Computed values

crystal & symmetry & method & energy separation between the two highest valence bands [eV] \\
\hline
C8H14ClNO & P21 & r²SCAN+rVV10 & 0.35 \\
C14H10BrF3O4 & P-1 & r²SCAN+rVV10 & 0.08 \\
Tl2CaNb2O7 & C2/m & r²SCAN+rVV10 & 0.18 \\
Sr2HgO2Br2 & C2/m, monoclinic & r²SCAN & 0.00 \\
CsTb2Ag3Te5 & Cmcm & r²SCAN+rVV10 & 0.08 \\
Ca3Ce2HfP6 & C2/m, monoclinic & r²SCAN & 0.00 \\
C9H11NO3S & P21/m & r²SCAN+rVV10 & 0.00 \\
C14H14ClNO2S & P-1, triclinic & r²SCAN+rVV10 & 0.02 \\